Within BLYP, Ir substituting for Sr (10-fold site) in Sr3V2O8 (space group R-3m) (1 in 6) (remark: doubtful: it includes the strain energy of another functional's geometry) is found to have a substitution energy E_sub of 10.53 eV.
A Be_{Ge} center in hafnium germanide (Hf2Ge) (space group I4/mcm) (site fraction 1/8) was studied in HSE06, where its substitution energy E_sub equals 1.89 eV.
Within PET-OMat-S+D3(BJ) (machine-learned potential), a Pb_{Al} center in scandium indium aluminum nitride (ScInAlN3) (space group P2/m) (site fraction 1/4) is found to have a substitution energy E_sub of 4.71 eV.
Cs substituting for Ba in BaMgSiS4 (space group P21/m) (1 in 4) was studied in HSE06 (remark: doubtful: it includes the strain energy of another functional's geometry), where its substitution energy E_sub equals 3.31 eV.
A Te_{P} center (6-fold site) in cesium rubidium gold phosphide (CsRbAuP) (space group Amm2) (site fraction 1/8) was studied in PET-OMat-S+D3(BJ) (machine-learned potential), where its substitution energy E_sub equals -0.33 eV.
C substituting for N in W2NCl8 (space group P-1) (1 in 4) was studied in HSE06 (remark: doubtful: it includes the strain energy of another functional's geometry), where its substitution energy E_sub equals 2.11 eV.
Within r2SCAN, Mg substituting for Nb (4-fold site) in γ-Nb4N3 (space group I4/mmm) (1 in 20) is found to have a substitution energy E_sub of 1.04 eV.
Within r2SCAN, an Al_{Cd} center in Cd1 In1 Sb1 Se1 (space group R3m) (site fraction 1/7) (remark: doubtful) is found to have a substitution energy E_sub of 0.58 eV.
A Hf_{Ti} center in lead titanium niobium oxide (Pb2TiNbO6) (space group P4/mmm) (site fraction 1/4) was studied in r2SCAN+SOC (remark: doubtful: it includes the strain energy of another functional's geometry), where its substitution energy E_sub equals -0.63 eV.
As substituting for Te (site 2 of 4) in Cd7Se3Te4 (space group P1) (1 in 8) was studied in PET-OMat-S (machine-learned potential), where its substitution energy E_sub equals 1.21 eV.
A Re_{Si} center in cubic CaSiO3 perovskite (site fraction 1/8) was studied in BLYP, where its substitution energy E_sub equals 4.73 eV.
A Cl_{S} center in C2 S1 Se1 Ti4 (space group P-6m2) (site fraction 1/4) was studied in PBEsol, where its substitution energy E_sub equals 1.04 eV.
Within LDA, In substituting for Ag in MgY3Ag4 (space group P4/mmm) (1 in 16) (remark: doubtful: it includes the strain energy of another functional's geometry) is found to have a substitution energy E_sub of -0.39 eV.
Within r2SCAN, an Al_{Co} center in cobalt platinum oxide (CoPtO4) (space group I41md) (site fraction 1/4) (remark: doubtful) is found to have a substitution energy E_sub of -5.05 eV.
A K_{Cs} center in cesium magnesium zinc arsenide (CsMg2Zn2As3) (space group P-4m2) (site fraction 1/4) was studied in SOGGA11, where its substitution energy E_sub equals 0.04 eV.
Within mBEEF, a Hg_{Al} center in Ir7Al intermetallic (space group Fm-3m) (site fraction 1/4) (remark: doubtful: it includes the strain energy of another functional's geometry) is found to have a substitution energy E_sub of 4.54 eV.
Within r2SCAN+SOC, a Hf_{Zr} center (15-fold site) in zirconium aluminum carbide (Zr3AlC) (space group Cmcm) (site fraction 1/18) (remark: doubtful: it includes the strain energy of another functional's geometry) is found to have a substitution energy E_sub of 0.01 eV.
Within PET-MAD-S 1.6 (machine-learned potential), Cu substituting for Mg (next to 9 In and 3 Mg) in Mg4In3 (space group P63/m) (1 in 16) is found to have a substitution energy E_sub of 0.72 eV.
Within PBEsol, a Nb_{In} center in Pd3In intermetallic (space group Pm-3m) (site fraction 1/8) (remark: doubtful) is found to have a substitution energy E_sub of -0.98 eV.
A Hf_{Ti} center in titanium tantalum aluminum carbide (TiTa5Al2C4) (space group P3m1) (site fraction 1/4) was studied in r2SCAN+SOC (remark: doubtful: it includes the strain energy of another functional's geometry), where its substitution energy E_sub equals 0.22 eV.
Sb substituting for Sn in Ti5Ga2Sn (space group Fmmm) (1 in 4) was studied in LDA (remark: doubtful: it includes the strain energy of another functional's geometry), where its substitution energy E_sub equals -0.66 eV.
A Cd_{W} center (6-fold site) in tungsten silicide (W5Si3) (space group C2/c) (site fraction 1/20) was studied in r2SCAN, where its substitution energy E_sub equals 3.10 eV.
Within PET-MAD-S 1.6 (machine-learned potential), Hf substituting for V in Ta2VRu5 (space group Pbam) (1 in 4) is found to have a substitution energy E_sub of -0.36 eV.
Within LDA, a Te_{Si} center (site 4 of 5) in C1 Si1 (space group P3m1) (site fraction 1/20) (remark: doubtful: it includes the strain energy of another functional's geometry) is found to have a substitution energy E_sub of 6.78 eV.
Within MACE-MPA-0 (machine-learned potential), an As_{N} center in chalcopyrite-type CuPN2 (site fraction 1/20) is found to have a substitution energy E_sub of 3.06 eV.
An As_{Ge} center (4-fold site) in zirconium copper germanide (ZrCuGe2) (space group P4/nmm) (site fraction 1/16) was studied in LDA (remark: doubtful: it includes the strain energy of another functional's geometry), where its substitution energy E_sub equals -0.55 eV.
Within PBEsol, a Ga_{In} center (site 3 of 3) in scandium indium aluminum nitride (ScIn3Al4N8) (space group P3m1) (site fraction 1/9) is found to have a substitution energy E_sub of -1.63 eV.
An Y_{Hf} center (site 2 of 2) in C2 Ga1 Ge1 Hf4 (space group P-6m2) (site fraction 1/16) was studied in HSE06 (remark: doubtful: it includes the strain energy of another functional's geometry), where its substitution energy E_sub equals 0.75 eV.
Within PET-MAD-S 1.6 (machine-learned potential), a Cd_{Al} center (4-fold site) in SrAg2Al2 intermetallic (space group Cmme) (site fraction 1/12) is found to have a substitution energy E_sub of 0.07 eV.
Within MACE-MPA-0+D3(BJ) (machine-learned potential), a Mn_{In} center (site 2 of 2) in indium telluride (In2Te5) (space group P1) (site fraction 1/8) (remark: doubtful) is found to have a substitution energy E_sub of 0.60 eV.
Within r2SCAN+SOC, Bi substituting for Se in CdHgSe2 (space group I-42d) (1 in 16) (remark: doubtful: it includes the strain energy of another functional's geometry) is found to have a substitution energy E_sub of 1.93 eV.
Within HSE06, a Mo_{W} center in WZnAl2 intermetallic (space group I-4m2) (site fraction 1/9) is found to have a substitution energy E_sub of -0.79 eV.